LaAgMgAl4 (space group P4/mmm) by PET-OMAD-S (machine-learned potential) → bulk modulus B 65 GPa
Ga3Ge (space group Fm-3m) by HSE03 → bulk modulus B 59 GPa
Cs2Zn3Zr2S8 (space group P-1) by DFT (PBEsol) → bulk modulus B 28 GPa
monoclinic ZnPb3Te4 (space group C2/m, No. 12) by DFT (PBEsol) → bulk modulus B 47 GPa
Ti4As4Te3Se (space group C2) by PET-MAD-S 1.6 (machine-learned potential) → bulk modulus B 76 GPa
Sc8In2AlGa (space group Imm2) by DFT (PBEsol) → bulk modulus B 74 GPa
tetragonal Li2ZrHf (space group P4mm, No. 99) by DFT (PBEsol) → bulk modulus B 33 GPa
tetragonal Hf2BaAs2 (space group I4/mmm, No. 139) by hybrid DFT (HSE06) → bulk modulus B 56 GPa
InAsO4 (space group I41/amd) by DFT (PBEsol) → bulk modulus B 139 GPa
wurtz-stannite CdAg2SiS4 by PET-OMAD-S+D3(BJ) (machine-learned potential) → bulk modulus B 68 GPa
tetragonal CuW2Ta3 (space group P4/mmm, No. 123) by hybrid DFT (HSE06) → bulk modulus B 220 GPa
hexagonal BiBaLi (space group P-6m2, No. 187) by rev-vdW-DF2 → bulk modulus B 27 GPa
tetragonal Sc2Mg2N2SO (space group I4/mmm, No. 139) by HISS → bulk modulus B 163 GPa
Ti4RhPd (space group P4/mmm) by MACE-MPA-0 (machine-learned potential) → bulk modulus B 172 GPa
monoclinic GaIn3Te2Se2 (space group Cm, No. 8) by rVV10 → bulk modulus B 24 GPa
trigonal AlIn5P6 (space group P3m1, No. 156) by DFT (PBEsol) → bulk modulus B 70 GPa